## amorphous In-Zn-O with In:Zn = 1:1, Zn atom (bonded to 4 O; 3.08 Å from the defect) at an O vacancy holding two H (charge +2; as one H on metal and a hydroxyl; the missing O was bonded to 2 In and 1 Zn; nearest metals Zn at 1.9 Å, In at 2.0 Å, In at 2.3 Å, In at 3.2 Å and In at 3.4 Å)
r2SCAN meta-GGA results
remark: such values missed their lab check; a learned potential made the glass
quadrupole coupling C_Q of ⁶⁷Zn: -21.7 MHz
field-gradient asymmetry η: 0.49

## amorphous In-Ga-Zn oxide (In:Ga:Zn = 1:2:1), Zn atom (bonded to 5 O; 3.94 Å from the defect) at interstitial H (charge -1; as a hydroxyl; nearest metals Zn at 2.4 Å, Ga at 2.5 Å, Zn at 2.6 Å, Ga at 2.7 Å and Zn at 2.7 Å)
r2SCAN meta-GGA results
remark: such values missed their lab check; a learned potential made the glass; it may ionize in a larger cell; metals trap two of the electrons, and in HSE06 such forms are almost never as stable as charge +1
quadrupole coupling C_Q of ⁶⁷Zn: 17.4 MHz
field-gradient asymmetry η: 0.24

## amorphous InGaZnO4, Zn atom (bonded to 4 O; 3.48 Å from the defect) at an O vacancy holding two H (charge +2; as one H on metal and a hydroxyl; the missing O was bonded to 2 Ga and 1 Zn; nearest metals Ga at 2.0 Å, Zn at 2.1 Å, Ga at 2.5 Å, Ga at 3.1 Å and In at 3.4 Å)
HSE06 on r2SCAN geometries results
remark: such values missed their lab check; a learned potential made the glass
quadrupole coupling C_Q of ⁶⁷Zn: 15.2 MHz

## amorphous In-Zn-O with In:Zn = 1:3, Zn atom (bonded to 4 O at 1.99 to 2.10 Å), sample 4, generated by quenching, no defect introduced
r2SCAN with semicore states results
remark: such values missed their lab check; a learned potential made the glass
quadrupole coupling C_Q of ⁶⁷Zn: 21.3 MHz

## amorphous multicomponent oxide with In, Ga and Zn cations in a mole ratio of 1:1:2, Zn atom (bonded to 4 O; 2.77 Å from the defect) at an O vacancy holding one H (charge +1; as H on metal; the missing O was bonded to 2 In and 2 Zn; nearest metals In at 1.9 Å, Zn at 2.5 Å, In at 2.6 Å, Zn at 3.0 Å and Zn at 3.4 Å)
r2SCAN meta-GGA results
remark: such values missed their lab check; a learned potential made the glass
quadrupole coupling C_Q of ⁶⁷Zn: -32.2 MHz
field-gradient asymmetry η: 0.63

## amorphous In-Zn-O with In:Zn = 1:2, Zn atom (bonded to 4 O; 2.57 Å from the defect) at an O vacancy holding two H (charge +2; as one H on metal and a hydroxyl; the missing O was bonded to 2 In and 2 Zn; nearest metals Zn at 2.0 Å, In at 2.1 Å, In at 2.6 Å, Zn at 3.0 Å and Zn at 3.0 Å)
LAK on r2SCAN geometries results
remark: such values missed their lab check; a learned potential made the glass
quadrupole coupling C_Q of ⁶⁷Zn: 14.1 MHz

## amorphous multicomponent oxide with In, Ga and Zn cations in a mole ratio of 1:3:6, Zn atom (bonded to 5 O at 1.97 to 2.15 Å), sample 2, generated by quenching, no defect introduced
LAK on r2SCAN geometries results
remark: such values missed their lab check; a learned potential made the glass
quadrupole coupling C_Q of ⁶⁷Zn: 15.2 MHz

## amorphous multicomponent oxide with In, Ga and Zn cations in a mole ratio of 5:1:6, Zn atom (bonded to 4 O; 2.89 Å from the defect) at an O vacancy holding one H (charge -1; as H on metal; the missing O was bonded to 3 In; nearest metals In at 1.9 Å, In at 2.2 Å, In at 2.4 Å, In at 2.5 Å and Ga at 3.6 Å)
r2SCAN meta-GGA results
remark: such values missed their lab check; a learned potential made the glass; it may ionize in a larger cell; metals trap two of the electrons, and in HSE06 such forms are almost never as stable as charge +1; includes a lasting rearrangement of the glass
quadrupole coupling C_Q of ⁶⁷Zn: -10.3 MHz
field-gradient asymmetry η: 0.28

## amorphous In-Ga-Zn oxide (In:Ga:Zn = 2:1:3), Zn atom (bonded to 4 O; 3.46 Å from the defect) at an O vacancy (charge +2; the missing O was bonded to 2 In and 1 Zn; nearest metals Zn at 2.1 Å, In at 2.2 Å, In at 2.3 Å, In at 3.3 Å and Zn at 3.5 Å)
r2SCAN meta-GGA results
remark: such values missed their lab check; a learned potential made the glass
quadrupole coupling C_Q of ⁶⁷Zn: -14.3 MHz
field-gradient asymmetry η: 0.54

## amorphous multicomponent oxide with In, Ga and Zn cations in a mole ratio of 1:3:2, Zn atom (bonded to 4 O; 3.56 Å from the defect) at an O vacancy holding two H (charge 0; as two H on metals; the missing O was bonded to 2 Ga and 1 Zn; nearest metals Ga at 1.9 Å, Ga at 2.0 Å, Zn at 2.2 Å, Ga at 3.1 Å and Ga at 3.2 Å)
r2SCAN meta-GGA results
remark: such values missed their lab check; a learned potential made the glass
quadrupole coupling C_Q of ⁶⁷Zn: -32.7 MHz
field-gradient asymmetry η: 0.53

## amorphous multicomponent oxide with In, Ga and Zn cations in a mole ratio of 1:1:4, Zn atom (bonded to 4 O; 3.65 Å from the defect) at interstitial H (charge -1; as H on metal; nearest metals In at 1.8 Å, In at 2.0 Å, Zn at 3.0 Å, Zn at 3.0 Å and Zn at 3.2 Å)
HSE06 on r2SCAN geometries results
remark: such values missed their lab check; a learned potential made the glass; usually not the lowest form at this charge; includes a lasting rearrangement of the glass
quadrupole coupling C_Q of ⁶⁷Zn: -24.8 MHz

## amorphous Ga-Zn-O with Ga:Zn = 5:1, Zn atom (bonded to 5 O; 2.39 Å from the defect) at interstitial H (charge -1; as a hydroxyl; nearest metals Zn at 2.4 Å, Ga at 2.4 Å, Ga at 2.9 Å, Ga at 3.1 Å and Ga at 3.6 Å)
r2SCAN meta-GGA results
remark: such values missed their lab check; a learned potential made the glass; metals trap two of the electrons, and in HSE06 such forms are almost never as stable as charge +1; includes a lasting rearrangement of the glass
quadrupole coupling C_Q of ⁶⁷Zn: 9.4 MHz
field-gradient asymmetry η: 0.79

## amorphous In-Zn-O with In:Zn = 5:1, Zn atom (neighbours O at 1.87, 1.93, 1.99 and 2.00 Å; nearest metal Zn at 2.92 Å; 2.75 Å from the defect) at interstitial H (charge +1; as a hydroxyl; nearest metals Zn at 2.2 Å, In at 2.5 Å, In at 2.5 Å, Zn at 2.7 Å and In at 2.8 Å)
HSE06 on r2SCAN geometries results
remark: such values missed their lab check; a learned potential made the glass
quadrupole coupling C_Q of ⁶⁷Zn: -21.8 MHz
field-gradient asymmetry η: 0.68

## amorphous multicomponent oxide with In, Ga and Zn cations in a mole ratio of 2:1:2, Zn atom (bonded to 5 O at 2.05 to 2.20 Å), sample 2, generated by quenching, no defect introduced
HSE06 on r2SCAN geometries results
remark: such values missed their lab check; a learned potential made the glass
quadrupole coupling C_Q of ⁶⁷Zn: -18.4 MHz

## amorphous Ga-Zn-O with Ga:Zn = 1:5, Zn atom (bonded to 3 O and 1 H; to 4 O without the defect; 1.74 Å from the defect) at an O vacancy holding one H (charge -1; as H on metal; the missing O was bonded to 1 Ga and 2 Zn; nearest metals Zn at 1.8 Å, Zn at 2.1 Å, Zn at 2.7 Å, Zn at 2.7 Å and Ga at 2.9 Å)
r2SCAN meta-GGA results
remark: such values missed their lab check; a learned potential made the glass; metals trap two of the electrons, and in HSE06 such forms are almost never as stable as charge +1
quadrupole coupling C_Q of ⁶⁷Zn: -23.0 MHz
field-gradient asymmetry η: 0.44

## amorphous Ga-Zn-O with Ga:Zn = 1:2, Zn atom (bonded to 4 O at 1.89 to 2.16 Å), sample 1, generated by quenching, no defect introduced
r2SCAN with semicore states results
remark: such values missed their lab check; a learned potential made the glass
quadrupole coupling C_Q of ⁶⁷Zn: -18.0 MHz